DFT results

Pb₄VSb₃O₁₃ [Cm, monoclinic] | r2SCAN+U | ΔHf: -1.73 eV per atom
intermetallic Sc₅ZrRh₄ [P4/mmm, tetragonal] | DFT (r2SCAN) | ΔHf: -0.84 eV per atom
calcium magnesium zinc germanide Ca₂Mg₃Zn₃Ge₃ [P-62m, hexagonal] | DFT (r2SCAN) | ΔHf: -0.45 eV per atom
thallium manganese titanium sulfide Tl₂Mn₂TiS₆ [C2/m, monoclinic] | DFT (r2SCAN) | ΔHf: -0.94 eV per atom
silver bismuth aluminum selenide Ag₂BiAlSe₄ [Pmn2₁, orthorhombic] | r2SCAN+rVV10 | ΔHf: -0.44 eV per atom
C₃₂H₂₆CuN₈O₁₀ [P-1, triclinic] | r2SCAN+rVV10 | ΔHf: -0.27 eV per atom
K₂CrH₂F₈ [P2₁/c, monoclinic] | r2SCAN+U | ΔHf: -2.59 eV per atom
lithium thorium rhodium germanide LiThRhGe₂ [I-4m2, tetragonal] | DFT (r2SCAN) | ΔHf: -0.78 eV per atom
intermetallic ThNiSn [F-43m, cubic] | DFT (r2SCAN) | ΔHf: -0.73 eV per atom
thallium chromium vanadium selenide Tl₂CrV₂Se₆ [C2/m, monoclinic] | DFT (r2SCAN) | ΔHf: -0.78 eV per atom
V4O3F9 [P1] | r2SCAN+U | ΔHf: -2.96 eV per atom
WSe₂ (tungsten diselenide) [C2/m, monoclinic] | r2SCAN+rVV10 | ΔHf: -0.52 eV per atom [measured: WSe2 (P63/mmc): formation enthalpy -185.3 kJ/mol (298 K)]
VAu7 [Fm-3m] | DFT (r2SCAN) | ΔHf: 0.02 eV per atom
molybdenum manganese gallium carbide MoMn₃Ga₂C₂ [P3m1, trigonal] | DFT (r2SCAN) | ΔHf: -0.15 eV per atom
vanadium tungsten antimonide VWSb [I4/mmm, tetragonal] | r2SCAN+rVV10 | ΔHf: -0.04 eV per atom
Hf₄GeC₂ [Cmcm, orthorhombic] | DFT (r2SCAN) | ΔHf: -0.90 eV per atom
Rb₂TeI₂Br₄ [I4/mmm, tetragonal] | r2SCAN+rVV10 | ΔHf: -1.08 eV per atom
intermetallic LaNiAl₉ [P6₃/mmc, hexagonal] | DFT (r2SCAN) | ΔHf: -0.32 eV per atom
ScMg4Ag5 [P4/mmm] | DFT (r2SCAN) | ΔHf: -0.22 eV per atom
Y3Fe2Ru4 [P-1] | DFT (r2SCAN) | ΔHf: -0.25 eV per atom
Lu₃PO₃ [C2/m, monoclinic] | DFT (r2SCAN) | ΔHf: -3.16 eV per atom
intermetallic V₈Ga [Fmmm, orthorhombic] | DFT (r2SCAN) | ΔHf: -0.09 eV per atom
Cs3HSe [Pmmn] | r2SCAN+rVV10 | ΔHf: -0.87 eV per atom
lanthanum cobalt gallium nitride La₂Co₂Ga₂N [C2/m, monoclinic] | DFT (r2SCAN) | ΔHf: -0.65 eV per atom